First-principles data

[HSE06-D3(BJ)//r2SCAN+rVV10] alpha-cristobalite SiO2 (101) surface, single silanol coverage 4.9 /nm², reaction O-Co(iPr-amd)* + H2O → O-Co(OH)* + HiPr-amd (co-reactant's ligand exchange; following O-H* + Co(iPr-amd)2 → O-Co(iPr-amd)* + HiPr-amd; the grafted Co is bonded to one O and one OH of the surface; iPr-amd = N,N'-diisopropylacetamidinato), 1.63 nm² cell (remark: r2SCAN+rVV10 missed its lab check on barriers; a lower path may exist; the reference surface isn't in its lowest form; the reference surface relaxed to a lower form): ΔE‡ (from the adsorbed state) = 0.31 eV, transition state energy with respect to the isolated reactants = -0.48 eV, reverse activation barrier measured from the adsorbed final state = 0.33 eV, ΔE‡_overall, largest rise from any state to a subsequent one, desorption step included = 1.85 eV
[rev-vdW-DF2//r2SCAN+rVV10] β-Si3N4(0001) with 6.0 NH2 and 6.0 NH per nm², reaction N-H* + SiMe4 → N-SiMe3* + CH4 (first ligand exchange), 1.50 nm² cell (remark: r2SCAN+rVV10 missed its lab check on barriers): intrinsic activation energy (adsorbed state to transition state) = 2.33 eV, ETS relative to the separated reactants = 1.94 eV, E(TS) − E(adsorbed products) = 2.97 eV, effective activation barrier E_eff (maximum height of any state above any preceding state, desorption included) = 2.33 eV
[HSE06-D3(BJ)//r2SCAN+rVV10 with a CCSD(T) cluster correction] Si(100)-(2×1), with one OH and one H on each dimer, and every OH on the same side of the row, reaction O-H* + O-Sn(NMe2)3* → (O)2Sn(NMe2)2* + HNMe2 (later ligand exchange; following O-H* + Sn(NMe2)4 → O-Sn(NMe2)3* + HNMe2; the grafted Sn is bonded to one O of the surface), 1.18 nm² cell (remark: r2SCAN+rVV10 missed its lab check on barriers; may be largely strain): barrier height ΔE‡ = 0.36 eV, E(TS) − E(adsorbed products) = 0.63 eV, effective activation barrier E_eff (maximum height of any state above any preceding state, desorption included) = 0.53 eV
[HSE06-D3(BJ)//r2SCAN+rVV10 with a ωB97M-V cluster correction] otherwise Cl-covered Ge(001)-2×1, reaction SiH3CH3(g) → SiH3* + CH3* (dissociative adsorption) at the two atoms of one dimer (bare Ge and bare Ge), 2.56 nm² cell (remark: r2SCAN+rVV10 missed its lab check on barriers; a higher saddle may lie on the way): ΔE‡ (from the adsorbed state) = 1.78 eV, transition state energy with respect to the isolated reactants = 0.78 eV, activation energy of the reverse reaction = 2.65 eV